Relaxed structures from a DFT study of the gas-phase ligand exchange SnCl2 + Al(N(CH3)2)3 → Sn(N(CH3)2)Cl + Al(N(CH3)2)2Cl

They can include metastable forms and fragments. Learned potentials proposed many of the starting structures.

The products' complex (1 Al, 6 C, 2 Cl, 18 H, 3 N and 1 Sn atoms, singlet), relaxed in ωB97X-D3(BJ):
31
pbc="F F F"
Sn 2.438 -1.007 0.034
Cl -0.925 0.805 2.545
Cl 1.995 -1.21 -2.313
Al -0.318 0.228 0.572
C 0.486 -2.133 2.019
H 1.02 -3.099 2.001
H 1.038 -1.442 2.673
H -0.507 -2.286 2.471
N 0.368 -1.58 0.656
C -0.34 -2.54 -0.207
H -1.36 -2.718 0.173
H -0.412 -2.157 -1.23
H 0.194 -3.506 -0.238
C 2.054 1.64 1.399
H 3.102 1.91 1.179
H 2.042 0.976 2.275
H 1.505 2.554 1.675
N 1.433 0.98 0.235
C 1.496 1.875 -0.932
H 1.062 1.391 -1.813
H 2.542 2.14 -1.166
H 0.938 2.805 -0.733
C -2.862 1.128 -0.34
H -3.695 0.45 -0.618
H -2.946 1.339 0.735
H -3.026 2.08 -0.885
N -1.572 0.546 -0.659
C -1.458 0.266 -2.076
H -0.482 -0.176 -2.327
H -2.238 -0.444 -2.419
H -1.57 1.185 -2.686
